[DFT (PBEsol)] Cr4Te8V (P-3m1): lattice parameter a = 7.749 angstrom, lattice constant c = 5.900 angstrom
[HSE06 hybrid DFT] Co2Ni7Pt2 (C2/m), (100) surface, d_slab = 11.4 Å: net magnetic moment μ = 1.0 μB/atom
[r2SCAN meta-GGA] AgPdZn2 (P4/mmm): DOS near E_F (about ±0.4 eV) = 0.303 states/eV per atom
[LDA+U+SOC] NdP (Fm-3m), (001) surface, 5.8 Å film: work function = 3.7 eV
[r2SCAN+D3(BJ)] GeOZr3 (Cmcm), (100) surface, d_slab = 3.5 Å: work function = 3.4 eV
[r2SCAN meta-GGA] AgMgSr (P4/nmm), (100) surface, d_slab = 4.5 Å: DOS near E_F (about ±0.2 eV) = 0.586 states/eV per atom
[HSE06 hybrid DFT] In4PdPt2 (R-3m), (10-11) surface, d_slab = 10.8 Å: computed band gap = 0.0 eV
[DFT (PBEsol)] BaGe2Ni3 (P6_3/mmc): DOS near E_F (about ±0.4 eV) = 0.656 states/eV per atom
[r2SCAN meta-GGA] MoV8 (I4/mmm), (101) surface, d_slab = 8.5 Å: surface energy = 2.8 J/m²
[PET-OMat-S (machine-learned potential)] AgSbTe2 (C2/m): formation energy from the elements = -0.1 eV/atom; vs measured: AgSbTe2 (Fm-3m): formation enthalpy -44.5 kJ/mol (298 K, EMF)
[r2SCAN meta-GGA] Ge3Ni4SiY2 (P-4m2), neutral Ge on the Ni site (Ge_{Ni}) (site 1 of 3), simulation box of 30 atoms: DOS near E_F (about ±0.4 eV) = 0.419 states/eV per atom
[HSE06 hybrid DFT] Al2InMgSr (Imm2), Ca incorporated on the Sr sublattice (Ca_{Sr}), 1 out of 9: DOS near E_F (about ±0.4 eV) = 0.240 states/eV per atom
[r2SCAN+SOC] BaPtIn5 (P4/mmm), neutral Ba vacancy, 28-atom cell: DOS near E_F (about ±0.4 eV) = 0.380 states/eV per atom
[HSE12s] Pd7Ag6 (R-3m), (10-11) surface, 13.3 Å film: computed band gap = 0.0 eV
[HISS] BiNa2Rb (Pmmn): computed band gap = 0.5 eV
[PBEsol+DMFT] Fe3Mn2Ni2 (C2/m), (100) surface, d_slab = 9.9 Å (remark: not the ground state): computed band gap = 0.0 eV
[optB86b-vdW] Al8InSr5 (R-3m): DOS near E_F (about ±0.4 eV) = 0.465 states/eV per atom
[PBEsol+SOC] CdSe4SnZn (I-4), Sb incorporated on the Sn sublattice (Sb_{Sn}), 1 out of 5 (remark: doubtful: the moment doesn't fit the electron count, so bands are partly filled on this k-mesh): total spin moment per cell = 0.745 μ_B, largest single-site spin moment (m_max) = 0.089 μ_B, largest orbital moment magnitude on any atom = 0.003 μ_B
[BEEF-vdW] AgHgIS (Pmma): formation energy from the elements = -0.3 eV/atom
[HSEsol] Bi2CoTi4 (I4/mcm), (101) surface, d_slab = 4.4 Å (remark: doubtful): electron affinity χ = 4.1 eV
[DFT-LDA] Au3Ca2Y (Cmmm) (remark: doubtful: it includes the strain energy of another functional's geometry): formation energy from the elements = -0.8 eV/atom
[HSEsol] Ga3NP2 (Imm2): computed band gap = 1.0 eV
[r2SCAN meta-GGA] BaCu2GaS4 (I-42m), (100) surface, d_slab = 12.7 Å: work function = 5.3 eV
[HSE06 hybrid DFT] Co2Y6Zn (Immm), Fe incorporated on the Co sublattice (Fe_{Co}) (9-fold site), 1 out of 8: DOS near E_F (about ±0.4 eV) = 0.758 states/eV per atom, spin polarization near the Fermi level = -5.28 %, total spin moment per cell = 6.845 μ_B, largest single-site spin moment (m_max) = 2.801 μ_B